Simulation summary

amorphous 1:2:1 indium-gallium-zinc oxide, O atom (neighbours Ga at 1.81 Å (which has 4 O), Zn at 2.01 Å (4 O), Zn at 2.06 Å (5 O), In at 2.24 Å (7 O)), defect-free, quenched sample 5
functional: r2SCAN ΔSCF
remark: not checked against measurements; a learned potential made the glass
XPS chemical shift ΔEb of the O 1s level relative to its mean in the defect-free film: -0.51 eV

the gas-phase dissociative electron attachment e⁻ + Pt(CO)2(NCMe) → Pt(CO)2⁻ + MeCN, NCMe: acetonitrile
functional: r2SCAN-D4//ωB97X-D3(BJ)
remark: not checked against measurements
reaction threshold energy from thermochemistry at 0 K: -0.54 eV

Al3Sc [Pm-3m], Sb migration by the vacancy mechanism, on Al's site, paired with a vacancy of Al, rich limits set by the pure elements or spontaneous vacancies, ignoring other compounds
functional: optB86b-vdW on r2SCAN geometries
remark: the same calculation in r2SCAN missed its lab check; diffusion in real samples may be far faster
activation energy for diffusion including vacancy formation in the aluminum-rich limit: 2.07 eV
activation energy for diffusion including vacancy formation in the scandium-rich limit: 1.43 eV

the first intermediate in the aqueous cleavage of the Ge-S bond of Ge(OH)3-SGeH3 (a cluster model of sulfur-passivated germanium) by HF, 3 further explicit waters, etchant at 1 mol/L, associative path; at this point: adduct
functional: ωB97M-V/SMD//B3LYP-D4
Wiberg index of the scissile Ge–S bond to the leaving group: 0.91
central Ge atomic charge (IAO): 1.53 e
net atomic charge of the leaving S from IAO population analysis: -0.49 e
Wiberg bond index of the newly formed Ge–F bond: 0.45